Relaxed structures from a DFT study of an O vacancy holding one H in amorphous In-W-Zn oxide (In:W:Zn = 3:1:2)

They can include metastable forms and reference structures, such as a clean host or a free molecule. Learned potentials proposed many of the starting structures, and made any amorphous part.

A periodic cell (HIn30O94W10Zn20, charge +1), relaxed in r2SCAN:
155
Lattice="12.8307 0 0 0 12.8307 0 0 0 12.8307" pbc="T T T"
O 12.195 0.271 0.144
W 7.492 9.273 0.066
O 0.862 2.76 0.245
In 10.785 11.174 0.239
O 2.382 5.274 0.255
In 7.338 5.631 0.336
O 4.512 2.804 0.429
In 8.943 3.309 0.4
O 6.946 10.988 0.403
O 9.22 9.415 0.593
O 3.422 8.674 0.727
O 11.567 8.471 0.94
W 12.22 1.791 1.099
In 4.207 4.84 1.115
O 1.093 10.887 1.153
In 2.75 1.763 1.339
W 0.841 4.758 1.3
O 8.984 6.812 1.418
O 7.785 1.832 1.486
O 6.643 8.585 1.502
In 0.842 8.806 1.565
Zn 5.851 1.964 1.719
In 8.769 12.806 1.982
O 6.203 4.71 2.059
W 10.182 7.915 2.077
O 0.919 1.068 2.226
O 2.36 3.728 2.204
O 10.493 11.604 2.167
O 12.463 3.733 2.275
O 0.847 6.201 2.344
O 9.492 3.901 2.4
Zn 4.205 8.177 2.426
O 11.103 1.508 2.45
O 4.239 1.223 2.679
O 4.119 6.244 2.738
O 7.417 11.648 3.039
In 0.619 11.918 2.962
O 2.201 8.475 3.145
Zn 6.811 9.861 3.073
O 11.081 6.784 3.167
Zn 10.944 4.682 3.313
O 9.475 9.003 3.273
O 12.526 9.822 3.263
O 4.908 9.512 3.574
In 8.305 2.749 3.666
O 6.225 2.223 3.756
W 6.063 5.333 3.813
Zn 1.699 3.049 3.904
Zn 10.805 10.69 3.859
O 9.062 0.764 4.007
In 2.346 6.577 4.016
O 6.376 7.059 4.065
Zn 3.945 11.012 4.268
O 2.105 11.265 4.281
O 7.57 4.662 4.425
O 12.11 12.394 4.506
W 4.762 1.39 4.631
In 11.13 1.448 4.663
O 4.843 4.566 4.85
In 1.11 9.463 4.772
O 5.085 12.486 4.81
O 2.955 1.78 4.946
O 2.042 4.745 4.93
O 0.146 2.545 4.962
In 8.025 11.915 4.997
Zn 11.599 7.109 5.126
O 7.135 9.766 5.085
O 11.439 5.126 5.175
O 9.613 2.931 5.374
O 0.727 7.435 5.419
In 5.433 8.443 5.393
O 9.83 10.849 5.525
O 3.718 7.193 5.69
In 8.757 9.068 6.144
O 5.386 1.921 6.219
In 0.355 4.614 6.178
Zn 1.419 1.68 6.254
O 4.284 10.071 6.279
O 10.506 8.052 6.352
Zn 10.132 4.482 6.545
In 3.595 5.248 6.499
O 0.244 10.094 6.522
In 12.152 11.938 6.59
O 10.91 0.818 6.771
O 6.911 7.603 6.801
O 8.04 12.772 6.869
In 8.924 1.798 7.031
O 8.486 5.307 7.118
Zn 1.444 7.554 7.303
Zn 11.588 9.224 7.439
O 0.652 3.091 7.542
O 1.722 5.664 7.549
O 0.738 0.422 7.552
O 3.52 3.514 7.6
O 5.75 5.171 7.625
O 11.418 5.573 7.843
W 7.235 6.237 7.949
In 5.477 3.065 8.012
O 8.18 9.922 7.99
W 3.774 10.143 7.996
O 10.25 3.099 8.106
O 2.508 8.922 8.201
O 7.44 2.515 8.338
O 11.144 10.94 8.323
In 9.164 11.7 8.296
O 3.263 11.791 8.331
In 11.985 1.887 8.458
O 12.618 7.921 8.552
Zn 2.064 0.287 8.976
In 1.959 3.818 9.026
O 8.514 7.309 8.963
O 5.165 9.775 9.037
W 11.805 6.479 9.308
O 6.027 7.023 9.401
In 7.084 8.926 9.449
Zn 9.294 3.683 9.621
O 11.065 0.545 9.744
O 7.753 4.984 9.765
O 2.783 1.914 9.865
Zn 12.008 11.707 9.949
O 8.366 12.807 9.859
O 0.381 5.714 10.048
Zn 7.27 1.736 10.082
H 7.051 4.357 10.067
O 0.135 2.921 10.2
O 5.473 3.501 10.161
O 2.944 5.006 10.395
O 10.556 5.118 10.389
O 0.89 12.558 10.435
In 4.904 5.621 10.455
O 10.904 7.628 10.554
In 9.052 6.528 10.827
O 3.473 7.6 10.816
O 7.833 10.016 11.027
Zn 9.833 0.914 11.09
O 6.012 0.767 11.199
Zn 1.224 1.676 11.221
O 8.784 2.567 11.17
In 4.348 1.983 11.281
O 3.016 10.507 11.334
Zn 11.885 3.952 11.406
In 1.798 6.401 11.461
In 7.371 12.062 11.511
O 11.964 10.544 11.553
Zn 12.077 8.623 11.752
O 5.566 9.185 11.846
W 3.823 9.011 11.873
O 7.695 7.543 11.975
In 1.479 11.737 12.198
O 1.033 8.14 12.316
O 2.676 0.713 12.381
O 5.361 5.814 12.477
O 9.233 12.584 12.616
O 12.641 5.249 12.726
O 11.03 2.774 12.822

A periodic cell (HIn30O94W10Zn20, charge +1), relaxed in HSE06:
155
Lattice="12.8307 0 0 0 12.8307 0 0 0 12.8307" pbc="T T T"
O 11.025 2.777 0.018
W 7.519 9.255 0.049
O 12.17 0.287 0.172
O 0.858 2.748 0.244
O 2.376 5.267 0.239
In 10.752 11.215 0.234
In 7.331 5.61 0.333
O 4.515 2.812 0.418
In 8.94 3.308 0.417
O 6.974 10.964 0.373
O 9.24 9.392 0.56
O 3.447 8.694 0.713
O 11.578 8.439 0.962
W 12.217 1.797 1.113
In 4.197 4.848 1.1
O 1.135 10.924 1.145
In 2.763 1.776 1.341
W 0.848 4.74 1.298
O 9.001 6.793 1.411
O 7.774 1.834 1.486
O 6.692 8.594 1.49
In 0.834 8.86 1.541
Zn 5.846 1.992 1.734
In 8.712 12.805 1.975
O 6.17 4.706 2.059
W 10.188 7.89 2.073
O 10.42 11.614 2.149
O 0.941 1.066 2.214
O 2.364 3.721 2.188
O 12.476 3.718 2.271
O 9.495 3.868 2.423
O 0.857 6.148 2.357
Zn 4.152 8.173 2.441
O 11.147 1.506 2.48
O 4.237 1.255 2.69
O 4.098 6.234 2.736
In 0.652 11.943 2.974
O 2.156 8.458 3.118
Zn 6.796 9.861 3.074
O 7.377 11.663 3.053
O 11.069 6.772 3.179
O 9.489 8.989 3.243
O 12.538 9.883 3.225
Zn 10.95 4.676 3.317
O 4.894 9.492 3.581
In 8.302 2.741 3.683
O 6.23 2.204 3.782
W 6.037 5.324 3.807
Zn 10.81 10.728 3.835
Zn 1.689 3.05 3.9
O 9.062 0.764 3.99
In 2.326 6.579 4.018
O 6.357 7.038 4.063
Zn 3.95 11.001 4.28
O 2.107 11.237 4.276
O 7.536 4.651 4.407
O 12.124 12.405 4.513
W 4.751 1.398 4.638
In 11.122 1.441 4.677
In 1.074 9.469 4.749
O 4.829 4.561 4.846
O 5.05 12.503 4.814
O 2.95 1.787 4.941
O 2.023 4.75 4.925
O 0.137 2.543 4.974
In 8.039 11.918 4.981
Zn 11.588 7.094 5.148
O 7.132 9.74 5.074
O 11.442 5.114 5.201
O 9.597 2.909 5.393
O 0.722 7.462 5.404
In 5.431 8.424 5.386
O 9.809 10.843 5.492
O 3.714 7.175 5.675
In 8.753 9.071 6.121
O 5.347 1.917 6.227
In 0.354 4.586 6.178
Zn 1.416 1.678 6.258
O 10.494 8.073 6.347
O 4.318 10.059 6.298
In 3.57 5.24 6.484
O 0.217 10.111 6.492
Zn 10.119 4.472 6.557
In 12.171 11.961 6.603
O 10.926 0.827 6.781
O 6.879 7.59 6.813
O 8.068 12.766 6.849
In 8.93 1.788 7.051
O 8.48 5.331 7.114
Zn 1.435 7.549 7.294
Zn 11.579 9.247 7.437
O 1.701 5.658 7.527
O 0.75 0.423 7.569
O 0.661 3.089 7.555
O 3.528 3.543 7.62
O 5.764 5.157 7.62
O 11.404 5.576 7.88
W 7.223 6.232 7.946
In 5.477 3.068 8.009
O 8.168 9.909 7.965
W 3.787 10.138 7.998
O 10.244 3.089 8.121
O 2.515 8.934 8.179
O 7.418 2.48 8.322
O 11.135 10.977 8.318
In 9.146 11.671 8.274
O 3.279 11.778 8.329
In 11.993 1.903 8.467
O 12.607 7.923 8.541
Zn 2.076 0.276 8.996
In 1.969 3.818 9.037
O 8.492 7.313 8.959
O 5.158 9.761 9.048
W 11.81 6.495 9.317
O 6.025 7 9.404
In 7.079 8.917 9.423
Zn 9.318 3.697 9.648
O 7.76 4.981 9.749
O 11.136 0.596 9.802
O 8.402 12.784 9.847
O 2.794 1.917 9.886
H 7.064 4.353 10.047
Zn 12.006 11.722 9.982
Zn 7.29 1.72 10.075
O 0.378 5.761 10.076
O 0.159 2.953 10.199
O 5.468 3.495 10.154
O 2.941 5.06 10.361
O 10.558 5.136 10.412
In 4.908 5.598 10.452
O 10.897 7.633 10.534
O 0.922 12.541 10.479
In 9.052 6.541 10.8
O 3.464 7.636 10.826
O 7.828 9.991 11.002
Zn 9.836 0.92 11.09
O 6.016 0.732 11.159
Zn 1.223 1.682 11.221
O 8.783 2.568 11.174
In 4.374 1.967 11.283
O 3.098 10.536 11.35
Zn 11.897 3.958 11.422
In 1.81 6.429 11.471
In 7.383 12.04 11.482
O 11.869 10.537 11.551
Zn 12.052 8.636 11.767
W 3.865 9.022 11.874
O 5.601 9.143 11.853
O 7.719 7.511 11.986
In 1.595 11.766 12.22
O 1.018 8.151 12.324
O 2.728 0.73 12.394
O 5.363 5.795 12.466
O 9.201 12.598 12.609
O 12.641 5.245 12.751

A periodic cell (HIn30O94W10Zn20, charge +1), relaxed in r2SCAN:
155
Lattice="12.8307 0 0 0 12.8307 0 0 0 12.8307" pbc="T T T"
O 10.932 2.801 0.043
O 12.131 0.31 0.143
O 2.32 5.2 0.116
W 7.545 9.242 0.059
O 0.774 2.79 0.244
In 8.842 3.318 0.246
In 10.753 11.17 0.221
In 7.321 5.646 0.279
O 4.484 2.772 0.407
O 6.986 10.941 0.433
O 3.503 8.584 0.637
O 9.271 9.37 0.612
O 11.586 8.377 0.943
In 4.169 4.821 1.024
W 12.168 1.817 1.116
O 1.074 10.856 1.146
W 0.807 4.774 1.21
In 2.711 1.764 1.363
O 8.987 6.724 1.527
O 6.677 8.543 1.476
In 0.853 8.758 1.542
O 7.851 1.922 1.554
Zn 5.846 2.012 1.686
In 8.817 0.012 1.996
O 6.16 4.707 1.988
W 10.217 7.862 2.102
O 0.854 1.057 2.212
O 2.369 3.73 2.167
O 10.539 11.628 2.16
O 12.519 3.723 2.317
O 0.885 6.206 2.277
Zn 4.209 8.174 2.393
O 11.02 1.604 2.472
O 9.571 4.086 2.505
H 9.087 4.929 2.496
O 4.224 1.183 2.65
O 4.116 6.217 2.681
In 0.582 11.889 2.944
Zn 6.832 9.874 3.041
O 7.471 11.653 3.029
O 2.223 8.47 3.12
O 11.131 6.768 3.218
O 9.534 8.991 3.269
O 12.524 9.792 3.254
Zn 11.212 4.658 3.437
O 4.931 9.514 3.529
O 6.181 2.252 3.69
In 8.269 2.732 3.704
W 6.022 5.362 3.737
Zn 10.799 10.659 3.841
Zn 1.689 3.112 3.897
O 9.055 0.78 4.033
In 2.359 6.576 4.005
O 6.353 7.079 3.985
Zn 3.933 10.992 4.218
O 7.576 4.699 4.278
O 2.095 11.253 4.255
O 12.103 12.405 4.496
W 4.733 1.368 4.582
In 11.146 1.462 4.672
In 1.106 9.46 4.769
O 5.066 12.469 4.764
O 2.947 1.778 4.933
O 4.877 4.607 4.859
O 2.058 4.767 4.95
O 0.151 2.585 4.983
In 8.043 11.895 5.008
O 7.183 9.764 5.051
Zn 11.622 7.136 5.186
O 11.495 5.148 5.269
O 9.618 2.979 5.351
O 0.757 7.439 5.43
In 5.465 8.464 5.368
O 9.864 10.848 5.528
O 3.747 7.213 5.653
O 5.439 1.898 6.143
In 8.761 9.085 6.218
Zn 1.397 1.683 6.264
In 0.415 4.635 6.267
O 4.355 10.115 6.255
O 10.5 8.039 6.404
In 3.656 5.292 6.527
O 0.2 10.08 6.506
Zn 10.158 4.497 6.601
In 12.063 11.905 6.575
O 6.908 7.585 6.736
O 10.896 0.849 6.75
O 8.054 12.795 6.859
In 8.932 1.816 7.011
O 8.494 5.308 7.169
Zn 1.474 7.58 7.321
O 0.656 0.418 7.528
O 3.548 3.484 7.524
Zn 11.619 9.169 7.511
O 0.699 3.09 7.613
O 1.8 5.695 7.585
O 5.725 5.176 7.741
In 5.507 3.015 7.928
O 11.579 5.513 7.864
W 3.778 10.239 7.948
W 7.242 6.282 7.976
O 8.076 10.046 7.961
O 10.206 3.129 8.137
O 2.505 9.025 8.123
O 3.232 11.888 8.231
O 7.479 2.549 8.343
O 11.101 10.889 8.324
In 9.152 11.765 8.353
In 11.937 1.904 8.474
O 12.676 7.869 8.601
O 8.52 7.484 8.837
Zn 1.969 0.294 8.948
In 2.083 3.842 9.028
O 5.116 9.929 9.076
O 6.009 7.15 9.34
W 11.902 6.389 9.368
In 7.028 9.021 9.433
Zn 8.94 3.75 9.471
O 10.925 0.446 9.63
O 7.631 5.192 9.806
O 8.222 0.009 9.865
O 2.67 1.911 9.882
Zn 11.965 11.663 9.934
O 5.418 3.168 10.092
O 0.484 5.647 10.146
Zn 7.09 1.815 10.165
O 12.806 2.854 10.239
O 3.207 5.111 10.249
O 10.551 5.15 10.308
In 5.311 5.346 10.309
O 0.829 12.527 10.421
O 10.958 7.617 10.523
In 9.049 6.611 10.648
O 3.425 7.891 10.639
Zn 9.74 0.91 11.003
O 7.93 9.993 11.035
O 8.732 2.567 11.094
Zn 1.116 1.667 11.22
In 4.242 1.826 11.303
In 2.043 6.476 11.33
O 5.969 0.71 11.378
Zn 11.742 3.933 11.394
O 3.144 10.682 11.469
In 7.351 12.032 11.538
O 11.978 10.523 11.574
Zn 12.11 8.581 11.748
W 3.912 9.111 11.831
O 5.674 9.174 11.777
O 7.784 7.484 12.009
In 1.417 11.718 12.192
O 1.054 8.074 12.307
O 2.569 0.733 12.394
O 5.366 5.745 12.369
O 9.217 12.602 12.614
O 12.462 5.221 12.782

A periodic cell (HIn30O94W10Zn20, charge +1), relaxed in HSE06:
155
Lattice="12.8307 0 0 0 12.8307 0 0 0 12.8307" pbc="T T T"
O 10.943 2.814 0.049
W 7.557 9.226 0.033
O 2.337 5.226 0.137
O 12.11 0.329 0.176
O 0.783 2.778 0.248
In 8.848 3.306 0.244
In 10.731 11.212 0.224
In 7.335 5.629 0.282
O 4.503 2.769 0.401
O 6.989 10.921 0.364
O 3.525 8.588 0.619
O 9.268 9.361 0.588
In 4.182 4.821 1.009
O 11.577 8.364 0.966
W 12.169 1.83 1.125
O 1.102 10.891 1.144
W 0.832 4.756 1.221
In 2.728 1.772 1.371
O 8.983 6.717 1.538
O 6.705 8.56 1.457
In 0.827 8.811 1.526
O 7.847 1.932 1.557
Zn 5.847 2.04 1.723
In 8.756 0.008 1.982
O 6.139 4.69 1.992
W 10.207 7.852 2.104
O 10.461 11.638 2.149
O 0.878 1.053 2.203
O 2.375 3.719 2.158
O 12.529 3.71 2.311
O 0.884 6.146 2.312
Zn 4.155 8.16 2.399
O 11.063 1.606 2.493
O 9.569 4.072 2.542
H 9.081 4.907 2.524
O 4.228 1.216 2.669
O 4.107 6.201 2.683
Zn 6.793 9.88 3.024
O 7.406 11.676 3.021
In 0.609 11.918 2.961
O 2.17 8.448 3.095
O 11.113 6.772 3.226
O 12.525 9.854 3.225
O 9.537 8.986 3.251
Zn 11.226 4.664 3.433
O 4.899 9.489 3.531
O 6.194 2.219 3.738
In 8.271 2.722 3.72
W 5.994 5.349 3.733
Zn 10.797 10.707 3.839
Zn 1.668 3.115 3.897
O 9.054 0.775 4.007
In 2.343 6.577 4.011
O 6.343 7.053 3.981
Zn 3.93 10.976 4.236
O 7.538 4.676 4.264
O 2.088 11.225 4.258
O 12.104 12.407 4.512
W 4.723 1.373 4.602
In 11.137 1.452 4.687
In 1.061 9.465 4.752
O 5.024 12.48 4.778
O 2.943 1.79 4.926
O 4.859 4.599 4.854
O 0.135 2.573 4.988
O 2.035 4.774 4.95
O 7.155 9.739 5.021
In 8.031 11.898 4.975
Zn 11.602 7.126 5.203
O 11.5 5.14 5.282
O 9.602 2.943 5.374
O 0.743 7.467 5.422
In 5.458 8.434 5.355
O 9.803 10.839 5.503
O 3.745 7.187 5.634
O 5.385 1.886 6.174
In 8.73 9.064 6.157
Zn 1.402 1.702 6.267
In 0.412 4.642 6.277
O 4.381 10.086 6.271
O 10.477 8.07 6.388
In 3.628 5.283 6.521
O 0.164 10.106 6.483
Zn 10.151 4.481 6.601
In 12.118 11.954 6.608
O 6.884 7.554 6.739
O 10.915 0.856 6.778
O 8.055 12.793 6.821
In 8.947 1.796 7.04
O 8.488 5.312 7.155
Zn 1.442 7.586 7.326
Zn 11.576 9.222 7.497
O 0.696 0.436 7.55
O 0.709 3.105 7.606
O 3.545 3.515 7.564
O 1.785 5.705 7.573
O 5.738 5.156 7.721
In 5.498 3.019 7.939
O 11.569 5.52 7.883
O 8.03 9.992 7.91
W 3.79 10.221 7.946
W 7.235 6.256 7.968
O 10.208 3.122 8.149
O 2.5 9.039 8.104
O 3.261 11.867 8.22
O 7.468 2.523 8.328
O 11.084 10.965 8.327
In 9.098 11.686 8.268
In 11.97 1.956 8.489
O 12.627 7.895 8.574
O 8.497 7.469 8.832
Zn 2.007 0.274 8.97
In 2.072 3.831 9.066
O 5.105 9.896 9.085
O 5.998 7.112 9.335
W 11.886 6.422 9.362
In 7.014 8.982 9.408
Zn 8.953 3.747 9.487
O 11.126 0.587 9.785
O 7.642 5.185 9.783
O 8.342 12.797 9.828
O 2.71 1.895 9.897
Zn 11.969 11.702 9.983
Zn 7.111 1.801 10.136
O 5.419 3.181 10.094
O 0.474 5.742 10.149
O 0.107 2.96 10.223
O 3.184 5.132 10.264
O 10.565 5.162 10.323
In 5.286 5.34 10.312
O 10.936 7.624 10.507
O 0.899 12.493 10.471
In 9.043 6.6 10.627
O 3.382 7.918 10.649
Zn 9.768 0.923 11.004
O 7.911 9.963 10.994
O 8.717 2.558 11.099
O 5.978 0.647 11.25
Zn 1.136 1.661 11.212
In 4.285 1.815 11.303
Zn 11.793 3.952 11.398
In 2.027 6.494 11.36
O 3.249 10.703 11.502
In 7.391 12.009 11.475
O 11.88 10.519 11.57
Zn 12.074 8.598 11.76
W 3.948 9.102 11.827
O 5.699 9.085 11.766
O 7.816 7.458 12.016
In 1.552 11.744 12.226
O 1.026 8.088 12.328
O 2.631 0.748 12.415
O 5.392 5.72 12.365
O 9.186 12.615 12.608
O 12.504 5.221 12.798

A periodic cell (HIn30O94W10Zn20, charge +1), relaxed in r2SCAN:
155
Lattice="12.8307 0 0 0 12.8307 0 0 0 12.8307" pbc="T T T"
O 10.974 2.735 0.014
W 7.518 9.253 0.044
O 2.341 5.186 0.14
O 12.165 0.25 0.214
O 0.829 2.722 0.255
O 6.906 10.966 0.31
In 10.747 11.178 0.292
O 4.585 2.727 0.385
In 7.377 5.675 0.381
In 9.003 3.433 0.56
O 3.51 8.61 0.612
O 9.197 9.454 0.707
In 4.193 4.796 1.037
O 11.518 8.477 0.971
W 12.207 1.779 1.138
W 0.825 4.742 1.245
O 1.095 10.862 1.171
In 2.785 1.756 1.367
O 6.594 8.594 1.45
In 0.796 8.776 1.549
O 7.827 1.899 1.568
O 8.914 6.862 1.607
Zn 5.883 2.066 1.797
In 8.772 0.032 2.044
O 6.163 4.616 2.065
O 0.926 1.042 2.241
O 2.396 3.708 2.177
W 10.17 7.953 2.168
O 10.456 11.634 2.228
O 12.528 3.696 2.325
O 0.878 6.183 2.291
Zn 4.195 8.155 2.363
O 11.099 1.507 2.514
O 9.571 3.925 2.533
O 4.279 1.26 2.723
O 4.101 6.213 2.668
Zn 6.742 9.912 2.999
O 7.362 11.699 3.014
In 0.596 11.9 2.981
O 2.186 8.459 3.096
O 11.126 6.813 3.196
O 12.493 9.858 3.292
Zn 11.048 4.692 3.393
O 9.538 9.046 3.414
O 4.865 9.515 3.516
In 8.335 2.784 3.748
W 6.032 5.317 3.792
O 6.247 2.242 3.86
Zn 1.652 3.07 3.891
In 2.354 6.556 3.98
O 6.336 7.055 3.965
Zn 10.762 10.766 3.979
O 9.012 0.775 4.134
Zn 3.945 11.023 4.259
O 2.103 11.265 4.289
O 7.547 4.685 4.438
O 12.092 12.368 4.577
W 4.769 1.393 4.676
In 11.172 1.445 4.721
In 1.123 9.443 4.746
O 5.125 12.477 4.821
O 4.825 4.591 4.87
O 2.023 4.753 4.938
O 2.972 1.802 4.96
O 0.164 2.54 5.031
O 7.093 9.778 5.017
In 7.821 11.943 5.027
O 11.447 5.17 5.24
Zn 11.607 7.149 5.155
In 5.419 8.43 5.331
O 9.71 2.974 5.412
O 0.741 7.435 5.423
O 3.713 7.204 5.638
O 9.662 10.954 5.65
In 8.698 9.03 6.093
In 0.374 4.713 6.243
O 4.339 10.098 6.24
O 5.344 1.864 6.308
O 10.518 8.148 6.333
Zn 1.532 1.872 6.376
In 3.594 5.287 6.53
O 0.303 10.087 6.519
Zn 10.161 4.52 6.659
O 6.913 7.551 6.695
In 12.364 11.993 6.662
O 10.87 0.742 6.877
O 7.847 0.018 6.967
In 8.964 1.808 6.971
O 8.445 5.239 7.2
Zn 1.445 7.615 7.33
O 3.423 3.477 7.543
Zn 11.651 9.225 7.474
O 0.772 0.554 7.605
O 0.615 3.199 7.625
O 1.763 5.736 7.579
O 5.673 5.178 7.692
O 11.509 5.544 7.867
O 8.105 9.977 7.889
W 3.799 10.223 7.944
W 7.201 6.259 7.963
In 9.336 11.628 7.964
In 5.387 3.075 8.054
O 10.121 3.093 8.232
O 2.532 9.01 8.152
O 3.256 11.875 8.217
O 7.397 2.449 8.284
O 11.289 10.978 8.336
In 11.953 1.992 8.539
O 12.627 7.9 8.578
O 8.506 7.42 8.835
Zn 2.074 0.305 9.025
Zn 6.999 0.701 8.977
O 5.176 9.929 9.031
In 2.005 3.885 9.11
O 5.999 7.141 9.329
Zn 8.685 3.609 9.443
W 11.853 6.429 9.373
In 7.081 9.003 9.407
O 8.547 12.61 9.706
O 7.577 5.154 9.808
O 11.216 0.673 9.941
O 2.762 1.922 9.906
Zn 11.993 11.746 10.045
O 5.374 3.304 10.144
O 0.46 5.735 10.136
O 0.178 2.988 10.253
O 3.164 5.193 10.264
O 10.586 5.144 10.356
In 5.266 5.416 10.395
O 10.899 7.637 10.513
O 0.936 12.522 10.493
O 3.365 7.914 10.643
O 5.985 0.458 10.657
In 9.02 6.524 10.656
Zn 9.76 0.911 11.039
O 7.971 9.951 11.021
Zn 1.216 1.678 11.244
In 4.415 1.788 11.244
H 7.667 2.327 11.213
O 8.616 2.538 11.222
Zn 11.803 3.938 11.398
In 1.99 6.501 11.393
In 7.462 12.001 11.423
O 3.244 10.709 11.452
O 11.885 10.528 11.589
O 5.712 9.074 11.699
Zn 12.037 8.603 11.759
W 3.951 9.108 11.808
O 7.838 7.492 12.04
O 0.973 8.077 12.343
In 1.557 11.739 12.255
O 2.731 0.711 12.412
O 5.416 5.782 12.456
O 9.198 12.608 12.608
O 12.501 5.189 12.794

A periodic cell (HIn30O94W10Zn20, charge +1), relaxed in HSE06:
155
Lattice="12.8307 0 0 0 12.8307 0 0 0 12.8307" pbc="T T T"
O 10.977 2.757 0.03
W 7.527 9.201 0.043
O 2.346 5.209 0.146
O 12.131 0.282 0.199
O 0.833 2.727 0.241
O 6.896 10.897 0.341
In 10.717 11.185 0.278
O 4.57 2.766 0.385
In 7.372 5.635 0.359
In 9.027 3.443 0.607
O 3.512 8.618 0.613
O 9.212 9.415 0.647
In 4.19 4.823 1.033
O 11.543 8.454 0.977
W 12.214 1.787 1.128
O 1.125 10.898 1.144
W 0.834 4.739 1.246
In 2.79 1.781 1.366
O 8.965 6.818 1.55
O 6.652 8.555 1.463
In 0.81 8.826 1.52
O 7.829 1.901 1.552
Zn 5.886 2.098 1.794
In 8.753 0.043 2.04
O 6.143 4.63 2.063
W 10.193 7.91 2.139
O 0.943 1.034 2.196
O 2.391 3.716 2.163
O 10.42 11.64 2.193
O 12.53 3.696 2.302
O 0.885 6.15 2.303
Zn 4.167 8.164 2.382
O 11.145 1.51 2.51
O 9.576 3.894 2.571
O 4.275 1.304 2.717
O 4.096 6.216 2.675
Zn 6.766 9.907 3.015
O 7.38 11.702 3.038
In 0.631 11.923 2.974
O 2.16 8.46 3.078
O 11.124 6.798 3.204
O 12.519 9.897 3.241
O 9.541 9.017 3.336
Zn 11.061 4.688 3.4
O 4.883 9.503 3.528
In 8.325 2.777 3.773
W 6.01 5.32 3.788
O 6.256 2.217 3.858
Zn 1.69 3.102 3.902
Zn 10.793 10.763 3.918
In 2.341 6.582 3.985
O 6.329 7.041 3.985
O 9.056 0.786 4.091
Zn 3.947 11.002 4.26
O 2.105 11.24 4.273
O 7.513 4.676 4.421
O 12.121 12.399 4.548
W 4.756 1.401 4.664
In 11.183 1.463 4.704
In 1.085 9.462 4.733
O 5.057 12.499 4.805
O 4.814 4.589 4.861
O 2.017 4.786 4.936
O 2.967 1.812 4.95
O 0.17 2.564 5.01
O 7.126 9.755 5.022
In 7.958 11.92 5.006
Zn 11.606 7.129 5.174
O 11.466 5.154 5.259
In 5.44 8.43 5.339
O 9.683 2.961 5.424
O 0.741 7.474 5.408
O 3.726 7.205 5.623
O 9.737 10.891 5.588
In 8.716 9.033 6.103
In 0.382 4.664 6.242
Zn 1.477 1.8 6.338
O 5.332 1.868 6.286
O 4.374 10.092 6.27
O 10.498 8.113 6.35
In 3.577 5.304 6.512
O 0.236 10.109 6.486
In 12.287 11.996 6.642
Zn 10.15 4.51 6.653
O 6.898 7.551 6.722
O 10.943 0.822 6.829
O 7.988 12.809 6.9
In 8.996 1.778 6.988
O 8.449 5.267 7.204
Zn 1.42 7.608 7.323
O 3.446 3.526 7.548
Zn 11.617 9.238 7.469
O 0.766 0.501 7.597
O 0.638 3.162 7.621
O 1.742 5.727 7.558
O 5.694 5.182 7.675
O 11.509 5.525 7.887
O 8.085 9.954 7.894
In 5.4 3.096 7.996
W 7.201 6.259 7.969
W 3.804 10.212 7.954
O 2.521 9.025 8.124
In 9.252 11.606 8.093
O 10.122 3.082 8.233
O 3.277 11.857 8.247
O 7.399 2.446 8.258
O 11.219 10.996 8.332
In 11.954 1.989 8.536
O 12.602 7.896 8.565
O 8.485 7.429 8.85
Zn 2.059 0.29 9.024
In 2.019 3.873 9.092
O 5.148 9.89 9.06
Zn 6.991 0.938 9.286
O 5.988 7.115 9.334
Zn 8.71 3.629 9.444
W 11.853 6.427 9.367
In 7.057 8.981 9.408
O 7.585 5.156 9.798
O 8.459 12.618 9.771
O 11.16 0.655 9.894
O 2.746 1.922 9.913
O 5.367 3.282 10.094
O 0.456 5.757 10.136
Zn 11.986 11.75 10.053
O 0.154 2.988 10.235
O 3.151 5.183 10.267
O 10.582 5.155 10.356
In 5.251 5.392 10.377
O 10.903 7.625 10.499
O 0.934 12.52 10.524
In 9.025 6.528 10.642
O 3.345 7.918 10.662
O 5.98 0.511 10.859
O 7.919 9.939 11.018
Zn 9.754 0.901 11.066
Zn 1.197 1.691 11.237
O 8.635 2.551 11.216
In 4.383 1.841 11.266
H 7.69 2.374 11.309
Zn 11.806 3.954 11.401
In 1.979 6.497 11.397
O 3.301 10.711 11.47
In 7.426 11.968 11.495
O 11.794 10.517 11.568
O 5.707 9.01 11.735
Zn 12.031 8.61 11.755
W 3.958 9.095 11.816
O 7.836 7.455 12.03
O 0.976 8.089 12.337
In 1.654 11.774 12.258
O 2.763 0.739 12.42
O 5.427 5.74 12.43
O 9.167 12.601 12.616
O 12.526 5.199 12.796
